First-principles data

When Ru_i in amorphous HfO₂ (averaged over the lowest-energy site in each cell) is calculated with r2SCAN (remark: not checked against measurements; a learned potential made the glass), the transition level (+2/0) above Ev is 2.46 eV.
We ran r2SCAN with HSE06 band edges on the point defect Pdᵢ in hafnon (hafnium silicate) (remark: a lower state may be missing; less sure for a partly filled d or f shell; an unsure finite-size correction; the host's gap may be too narrow) and found that its transition level (+4/+3) above Ev is 0.59 eV, its transition level (+4/+3) below Ec is 6.66 eV, its triple donor level (+3/+2) above Ev is 1.32 eV and its triple donor level (+3/+2) below Ec is 5.92 eV.